Computed values

At the DFT (r2SCAN) level, IrFeHf2 [P4/mmm] shows an interband ε2 (0.5 eV) of 48, an interband ε2 (0.75 eV) of 33, an interband ε2 (1 eV) of 25, an interband ε2 (1.25 eV) of 20, an interband ε2 (1.5 eV) of 17 and an interband ε2 (2 eV) of 17. At the DFT (r2SCAN) level, Al14Co3Y2 [P63/mmc] shows an interband ε2 (0.5 eV) of 75, an interband ε2 (0.75 eV) of 53, an interband ε2 (1 eV) of 38, an interband ε2 (1.25 eV) of 41, an interband ε2 (1.5 eV) of 37 and an interband ε2 (2 eV) of 29. At the DFT (r2SCAN) level, ZnCa2Ba [I4/mmm] shows an interband ε2 (0.5 eV) of 82, an interband ε2 (0.75 eV) of 36, an interband ε2 (1 eV) of 30, an interband ε2 (1.25 eV) of 21, an interband ε2 (1.5 eV) of 18 and an interband ε2 (2 eV) of 6.8. At the DFT (r2SCAN) level, Al9IrSr [P63/mmc] shows an interband ε2 (3 eV) of 20 and an interband ε2 (5 eV) of 5.4.